HSE06 hybrid DFT predicts that Au$_2$Cu$_2$Sn intermetallic (#127) has a density of states within about 0.4 eV of the Fermi level of 0.208 states/eV per atom.
HSE06 hybrid DFT gives a neutral O interstitial in CaTi2IrO8 (Cmmm) (24-atom cell) a density of states within about 0.4 eV of the Fermi level of 0.286 states/eV per atom.
HSE06 hybrid DFT gives GeMoNb$_2$Si (#26) a density of states within about 0.4 eV of the Fermi level of 0.471 states/eV per atom and an energy of mixing from Nb2MoSi2 and Nb2MoGe2 in the P4/mbm structure of 0.932 meV/atom.
HISS predicts that Cd substituting for Au in LaAu2Ge2 (I4/mmm) (1 in 10) has a density of states within about 0.4 eV of the Fermi level of 0.188 states/eV per atom.
GGA-PBEsol gives YRu2Ga2C (P4/mmm) a density of states within about 0.4 eV of the Fermi level of 0.446 states/eV per atom.
DFT-LDA gives the point defect Rh$_{\mathrm{Ti}}$ in γ-titanium aluminide (#123) (6.25% Rh) a density of states within about 0.4 eV of the Fermi level of 0.901 states/eV per atom.
r2SCAN meta-GGA gives the neutral point defect V$_{\mathrm{Si}}$ in NpAu$_2$Si$_2$ (neptunium gold silicide) (#139) (25-atom cell) a density of states within about 0.4 eV of the Fermi level of 0.423 states/eV per atom, a spin polarisation near the Fermi level of 29.96 %, a net spin moment of the cell of 19.62 μB and a largest spin moment on one atom of 3.812 μB.
DFT-LDA predicts that the point defect O$_{\mathrm{N}}$ in ZnPbTi$_4$N$_2$ (zinc lead titanium nitride) (#187) (25% O) has a density of states within about 0.4 eV of the Fermi level of 0.591 states/eV per atom.
GGA-PBEsol gives the point defect Cd$_{\mathrm{Fe}}$ in MnFe$_2$ZnN (manganese iron zinc nitride) (#123) (1 in 12) a density of states within about 0.4 eV of the Fermi level of 0.838 states/eV per atom, a spin polarisation near the Fermi level of -21.14 %, a net spin moment of the cell of 22.39 μB and a largest spin moment on one atom of 1.706 μB.
GGA-PBEsol gives the point defect Ag$_{\mathrm{Pt}}$ in Pt$_2$ZnGa$_2$ intermetallic (#164) (5.56% Ag) a density of states within about 0.4 eV of the Fermi level of 0.314 states/eV per atom.
HISS gives the point defect Al$_{\mathrm{In}}$ (site 1 of 2) in Ag$_2$In intermetallic (#189) (1 in 9) (remark: doubtful: the k-mesh, or the interpolation on it, may be too coarse) a density of states within about 0.4 eV of the Fermi level of 0.253 states/eV per atom.
GGA-PBEsol gives Cu$_3$Ag$_6$Pd$_3$Sn$_4$ intermetallic (#8) a density of states within about 0.4 eV of the Fermi level of 0.341 states/eV per atom and an energy of mixing from Cu3Ag3Sn2 and Ag3Pd3Sn2 in the Pmm2 structure of -14.31 meV/atom.
r2SCAN meta-GGA gives the neutral point defect C$_{\mathrm{i}}$ in C$_2$N$_3$Ta$_4$W (#156) (40-atom cell) (remark: doubtful: the average over energy may be far from the value at the Fermi level itself, and can even change the other way) a density of states within about 0.4 eV of the Fermi level of 0.237 states/eV per atom.
HSE06 hybrid DFT gives MgTaNi$_2$ intermetallic (#123) a density of states within about 0.4 eV of the Fermi level of 0.352 states/eV per atom.
DFT-LDA gives the neutral point defect V$_{\mathrm{F}}$ in Ag$_2$IrF$_6$ (silver iridium fluoride) (#162) (27-atom cell) a density of states within about 0.4 eV of the Fermi level of 0.703 states/eV per atom, a spin polarisation near the Fermi level of -24.62 %, a net spin moment of the cell of 1.992 μB and a largest spin moment on one atom of 0.451 μB.
r2SCAN meta-GGA gives the neutral point defect V$_{\mathrm{Fe}}$ (site 1 of 4) in Fe$_{13}$Co$_3$ intermetallic (#123) (32-atom cell) a density of states within about 0.4 eV of the Fermi level of 0.552 states/eV per atom, a spin polarisation near the Fermi level of -51.42 % and a largest spin moment on one atom of 2.957 μB.
GGA-PBEsol gives the neutral point defect Li$_{\mathrm{i}}$ in RbLiHgF$_6$ (rubidium lithium mercury fluoride) (#149) (27-atom cell) a density of states within about 0.4 eV of the Fermi level of 0.501 states/eV per atom.
GGA-PBEsol gives Pt substituting for Rh (site 2 of 3) in La2Rh4GaAs3 (C222) (1 in 12) a density of states within about 0.4 eV of the Fermi level of 0.654 states/eV per atom.
HSE06 hybrid DFT gives RuCoCu2 (P4/mmm) a density of states within about 0.4 eV of the Fermi level of 0.469 states/eV per atom, a spin polarisation near the Fermi level of 3.56 % and a largest spin moment on one atom of 2.174 μB.
HSE06+D3(BJ) gives a neutral Sn-on-Ti antisite in ZrTi2SnSe8 (C2/m) (36-atom cell) a density of states within about 0.4 eV of the Fermi level of 0.121 states/eV per atom.
GGA-PBEsol predicts that the point defect Cd$_{\mathrm{Al}}$ in Sc$_2$Co$_3$Al intermetallic (#166) (1 in 4) (remark: doubtful: it relaxed to a cell whose proportions differ from the given one's by over 8%) has a density of states within about 0.4 eV of the Fermi level of 1.170 states/eV per atom, a spin polarisation near the Fermi level of -30.80 %, a net spin moment of the cell of 4.951 μB and a largest spin moment on one atom of 0.517 μB.
AM05+U gives HoNi4Au (F-43m) a density of states within about 0.4 eV of the Fermi level of 1.209 states/eV per atom, a spin polarisation near the Fermi level of 7.42 % and a largest spin moment on one atom of 3.970 μB.
HSE06 hybrid DFT gives AlGa$_3$Mn$_4$Nb$_4$Ni$_4$ (#215) a density of states within about 0.4 eV of the Fermi level of 0.523 states/eV per atom.
GGA-PBEsol predicts that the neutral point defect V$_{\mathrm{Ag}}$ (8-fold site) in Mg$_5$Ag$_4$Cu intermetallic (#123) (40-atom cell) has a density of states within about 0.4 eV of the Fermi level of 0.293 states/eV per atom.
r2SCAN meta-GGA gives the neutral point defect V$_{\mathrm{Zn}}$ (site 2 of 4) in YSc$_3$Zn$_8$ intermetallic (#156) (36-atom cell) a density of states within about 0.4 eV of the Fermi level of 0.727 states/eV per atom.
r2SCAN meta-GGA gives Ti$_7$VSi$_8$ (titanium vanadium silicide) (#47) a density of states within about 0.4 eV of the Fermi level of 0.594 states/eV per atom.
r2SCAN meta-GGA predicts that Sn8Ge7Si (P3m1) (remark: doubtful) has a density of states within about 0.4 eV of the Fermi level of 0.126 states/eV per atom.
GGA-PBEsol predicts that the point defect W$_{\mathrm{Sc}}$ in SrScPt$_2$In intermetallic (#119) (1 in 5) has a density of states within about 0.4 eV of the Fermi level of 0.675 states/eV per atom.
AM05 predicts that the neutral point defect V$_{\mathrm{Zn}}$ in SrMg$_5$Zn$_2$ intermetallic (#71) (24-atom cell) has a density of states within about 0.4 eV of the Fermi level of 0.494 states/eV per atom.
optB88-vdW gives the neutral point defect Nb$_{\mathrm{As}}$ in AsCNbTi (#164) (32-atom cell) a density of states within about 0.4 eV of the Fermi level of 0.390 states/eV per atom.
GGA-PBEsol predicts that the point defect Nb$_{\mathrm{V}}$ in VPd$_2$Cu intermetallic (#69) (1 in 8) has a density of states within about 0.4 eV of the Fermi level of 0.757 states/eV per atom, a spin polarisation near the Fermi level of 4.61 %, a net spin moment of the cell of 0.532 μB and a largest spin moment on one atom of 1.224 μB.
HSE12 gives a neutral H interstitial in Sc2HfRu3 (P4/mmm) (24-atom cell) a density of states within about 0.4 eV of the Fermi level of 0.367 states/eV per atom.